Simulation summary

formula, symmetry, method, hole effective mass (harmonic mean over directions) [mₑ]
ordered AlTe0.5Se0.5, "R3m, rhombohedral", LDA, 0.297